| Compound | Method | Breaking C-H bond distance at the TS [Å] | H-O separation at the saddle point for the nascent bond [Å] | Magnitude of the imaginary vibrational wavenumber at the saddle point, slab kept rigid [cm⁻¹] | net charge on the adsorbate at the saddle point (Bader partitioning) [e] | Zero-point vibrational energy correction to the forward reaction barrier [eV] |
|---|---|---|---|---|---|---|
| reaction (CH3)2NNH2* + O* → CH3N(CH2)NH2* + OH* on the Ru(0001) surface | rev-vdW-DF2 | 1.45 | 1.25 | 1390 | -0.70 | -0.16 |